Computed values

| Compound | System | Method | Remark | Harmonic wavenumber [cm-1] |
|---|---|---|---|---|
| clean Si(111)-2×2 with adatoms | gain peak (mostly the symmetric Si-H stretch of SiH2 bonded to C and Si) in the infrared difference spectrum (after less before, reacting groups only, field normal to the surface, 20 cm-1 line width) of the step SiH3CH3(g) → SiH2CH3* + H* (at an adatom and the nearest rest atom (bare Si and bare Si)), 1.5 nm² cell | r2SCAN+rVV10 | the product may have lower forms | 2173 |